Simulation summary

HSE06 run on GdSnI₈O₂₃F [P1, triclinic] finished: calculated band gap E_g = 3.92 eV
HSE06 run on AgIn₈Ga₇Al₁₆O₄₈ [P2, monoclinic], no spin finished: calculated band gap E_g = 1.39 eV
r2SCAN run on Ag₃CdO₄ [Pm3̄n, cubic] finished: incompressibility = 144 GPa
HSE06 run on SiC [Aem2, orthorhombic] finished: calculated smallest valence-to-conduction band separation at the same k-point = 3.23 eV, density ρ = 3.12 g/cc, signed distance to the hull of all other phases (positive above) = 116 meV per atom [measured: SiC (cubic, F-43m): smallest direct gap = 6.0 eV (300 K); SiC (moissanite (hexagonal), P63mc): density = 3.2 g/cm³]
r2SCAN+rVV10, against HSE06's band edges run on Sn(SeO₃)₂ [Pa3̄, cubic], arsenic at the selenium position finished: energy of the defect's acceptor level (E_VBM = 0) = 2.87 eV, ionisation energy of the defect's deepest level with respect to the closer band edge = 1.95 eV
r2SCAN run on Mg₅Zr₂Rh₃ [P4/mmm, tetragonal] finished: incompressibility = 65 GPa
r2SCAN run on Na3LiMo6Se8 [P-1] finished: formation energy per atom = -0.88 eV atom⁻¹
HSE06 run on SrB₄O₇ [Pmn2₁, orthorhombic] finished: smallest vertical energy difference, up to 5 eV, between the electron band and the next band near the conduction band edge in HSE06 = 0.25 eV